Simulation summary

At the DFT (PBE) level, Fe2P-type Pd2Ge shows a density of states within about 0.4 eV of the Fermi level of 0.222 states/eV per atom.

At the DFT-LDA level, cubic Co3IrC [Pm-3m] shows a density of states within about 0.4 eV of the Fermi level of 1.557 states/eV per atom, a spin polarisation near the Fermi level of -15.49 % and a largest spin moment on one atom of 0.508 μB.

At the PBEsol+D3(BJ) level, tin at the aluminum position (Sn_{Al}) in rhombohedral GaAlPSb [R3m] (1 in every 7 substituted) shows a density of states within about 0.4 eV of the Fermi level of 0.131 states/eV per atom.

At the DFT (r2SCAN) level, rhombohedral Ni2Cu3 [R-3m] shows a density of states within about 0.4 eV of the Fermi level of 0.747 states/eV per atom and a spin polarisation near the Fermi level of -37.62 %.

According to DFT (r2SCAN), indium at the silicon position (In_{Si}) in monoclinic Ti2SiGe [C2/m] (In doping level: 25%) has a density of states within about 0.4 eV of the Fermi level of 0.591 states/eV per atom.

According to SCAN, PdSn4 [Ccce] has a density of states within about 0.4 eV of the Fermi level of 0.364 states/eV per atom.

According to PW91, an isolated sheet of CuO (cupric oxide) has a density of states within about 0.4 eV of the Fermi level of 0.450 states/eV per atom.

At the RPBE level, bcc Fe [Im-3m] shows a density of states within about 0.4 eV of the Fermi level of 0.957 states/eV per atom, a spin polarisation near the Fermi level of 22.31 % and a largest spin moment on one atom of 2.298 μB. When it is measured, the ordered moment is 2.2 μB (bcc, for Fe, 0 K, neutron diffraction).

At the DFT (PBE) level, germanium at the nickel position (Ge_{Ni}) in 3R-silver nickelate [R-3m] (Ge doping level: 25%) shows a density of states within about 0.4 eV of the Fermi level of 0.331 states/eV per atom, a spin polarisation near the Fermi level of 90.52 %, a net spin moment of the cell of 4 μB and a largest spin moment on one atom of 1.032 μB.

At the DFT (PBE) level, lead at the antimony position (Pb_{Sb}) in ullmannite-type PdSbS (1 in every 8 substituted) shows a density of states within about 0.4 eV of the Fermi level of 0.409 states/eV per atom.

At the DFT (r2SCAN) level, orthorhombic MgIn [Amm2] shows a density of states within about 0.4 eV of the Fermi level of 0.407 states/eV per atom.

At the RPBE level, hafnium at the zirconium position (Hf_{Zr}) (site 3 of 3) in monoclinic ZrTiN2 [P2/m] (Hf doping level: 25%) shows a density of states within about 0.4 eV of the Fermi level of 0.379 states/eV per atom.

At the DFT (PBEsol) level, the neutral nickel vacancy (V_{Ni}) in orthorhombic PtNiSi2 [Pmc21] (32-atom host supercell) shows a density of states within about 0.4 eV of the Fermi level of 0.268 states/eV per atom.

At the r2SCAN+SOC level, Sn substituting for As in Th4AsP3 [Im-3m] (1 in 4) shows a density of states within about 0.4 eV of the Fermi level of 0.690 states/eV per atom.

At the DFT (PBEsol) level, carbon at the nitrogen position (C_{N}) in WC-type vanadium nitride [P-6m2] (C doping level: 25%) (remark: doubtful) shows a density of states within about 0.4 eV of the Fermi level of 0.472 states/eV per atom.

At the DFT (PBEsol) level, neutral nickel on the palladium site (Ni_{Pd}) in trigonal PdNiSi [P31m] (27-atom host supercell) shows a density of states within about 0.4 eV of the Fermi level of 0.239 states/eV per atom.

At the DFT (PBEsol) level, zirconium at the niobium position (Zr_{Nb}) in Cr3Si-type triniobium aluminide (Zr doping level: 4.17%) (remark: doubtful: the average over energy may be far from the value at the Fermi level itself, and can even change the other way) shows a density of states within about 0.4 eV of the Fermi level of 1.251 states/eV per atom.

At the DFT (PBEsol) level, O substituting for N (site 1 of 2) in gamma-Nb4N3 [I4/mmm] (6.67% O) shows a density of states within about 0.4 eV of the Fermi level of 0.386 states/eV per atom.

At the DFT (PBEsol) level, C substituting for As in MgCuAs [P4/nmm] (1 in 8) shows a density of states within about 0.4 eV of the Fermi level of 0.152 states/eV per atom.

At the DFT (PBE) level, the neutral scandium self-interstitial (Sc_{i}) in hexagonal ScTe (scandium monotelluride) [P63/mmc] (32-atom host supercell) shows a density of states within about 0.4 eV of the Fermi level of 0.752 states/eV per atom.

At the SCAN level, ruthenium at the iridium position (Ru_{Ir}) in rhombohedral Lu2IrAgBi2 [R3m] (1 in every 4 substituted) shows a density of states within about 0.4 eV of the Fermi level of 0.195 states/eV per atom.

At the AM05 level, W substituting for Ti in HfTiC2 [P4/mmm] (1 in 8) shows a density of states within about 0.4 eV of the Fermi level of 0.203 states/eV per atom.

At the DFT (r2SCAN) level, copper at the palladium position (Cu_{Pd}) in MgCu2-type BaPd2 (1 in every 16 substituted) (remark: doubtful) shows a density of states within about 0.4 eV of the Fermi level of 0.290 states/eV per atom.

At the DFT (r2SCAN) level, aluminum at the silicon position (Al_{Si}) (site 1 of 8) in rhombohedral Sn3Si4 [R3m] (Al doping level: 4.17%) shows a density of states within about 0.4 eV of the Fermi level of 0.127 states/eV per atom.

According to r2SCAN+SOC, tetragonal Ba2CuHgS4 [P4/mmm] (remark: doubtful) has a density of states within about 0.4 eV of the Fermi level of 0.115 states/eV per atom.

According to DFT (PBEsol), rhombohedral HfNi3 [R-3m] has a density of states within about 0.4 eV of the Fermi level of 0.263 states/eV per atom.

According to DFT (PBE), trigonal HfTaTe4 [P-3m1] has a density of states within about 0.4 eV of the Fermi level of 0.451 states/eV per atom.

At the DFT (PBEsol) level, cubic Na2CdPb [F-43m] shows a density of states within about 0.4 eV of the Fermi level of 0.206 states/eV per atom.

At the DFT (r2SCAN) level, trigonal TaNb2Cr3N6 [P31m] shows a density of states within about 0.4 eV of the Fermi level of 0.450 states/eV per atom, a spin polarisation near the Fermi level of 1.81 %, a largest spin moment on one atom of 2.236 μB and an energy of mixing from NbCrN2 and TaCrN2 in the P3m1 structure of -2.513 meV/atom.

According to DFT-LDA, Bi substituting for Mo in MoVSe4 [P-6m2] (1 in 4) has a density of states within about 0.4 eV of the Fermi level of 0.675 states/eV per atom, a net spin moment of the cell of 0.000 μB and a largest spin moment on one atom of 0.000 μB.

At the r2SCAN+rVV10 level, sulfur at the nitrogen position (S_{N}) in rhombohedral ZrNbCN [R3m] (S doping level: 25%) shows a density of states within about 0.4 eV of the Fermi level of 0.224 states/eV per atom.

At the PW91 level, hexagonal TaGe2 (tantalum digermanide) [P6222] shows a density of states within about 0.4 eV of the Fermi level of 0.334 states/eV per atom.